Simulation summary

Compound & Symmetry & Functional & Shear modulus [GPa] & Young's modulus [GPa] & Poisson ratio & Density [g/cm³] & Hydrostatic bulk modulus [GPa] & Universal anisotropy index & lab value \\
\hline
Sr$_{2}$GaSnBi & Pmmn & r²SCAN+rVV10 & 16.6 & 43.2 & 0.30 & 5.78 & 35.4 & 1.3 & - \\
CaCu$_{3}$Zn$_{2}$ & P6/mmm & r²SCAN & 41.9 & 109 & 0.30 & 6.41 & 89.6 & 0.10 & - \\
UO$_{2}$(O$_{2}$)·4H$_{2}$O & C2/c & r²SCAN+rVV10 & 12.9 & 33.6 & 0.30 & 3.90 & 23.7 & 2.6 & density 3.58 g/cm³ (studtite, synthetic, measured specific gravity) \\
ZnFe2V3O11 & P-1 & r²SCAN+U & 38.7 & 103 & 0.33 & 4.03 & 93.0 & 0.96 & - \\
ScNb$_{3}$In$_{2}$C$_{2}$ & P3m1 & r²SCAN & 99.8 & 244 & 0.22 & 7.36 & 147 & 0.02 & - \\
Ta5WRu4 & P4/mmm & r²SCAN & 76.0 & 208 & 0.37 & 15.5 & 262 & 0.66 & - \\
α-Ta$_{5}$Si$_{3}$ & I4/mcm & r²SCAN & 146 & 361 & 0.24 & 13 & 230 & 0.04 & density 13.06 g/cm³ (X-ray) \\
Cu$_{4}$S$_{2}$Cl$_{5}$ & P$\bar{1}$ & r²SCAN & 10.0 & 26.6 & 0.32 & 3.29 & 17.6 & 8.2 & - \\